Within DFT-r2SCAN, Y₃O₄ (Cmcm) is found to have a mass density of 5.67 g/cm3, a formation energy with respect to competing phases of 133 meV per atom, a cohesive energy (E_coh) of 6.94 eV atom⁻¹ and a density of states at the Fermi energy of 0.22 per eV per atom.

Ag₂WTe₄ (I-42m) was studied in r2SCAN+rVV10, where its net magnetic moment μ equals 0.00 μ_B/atom.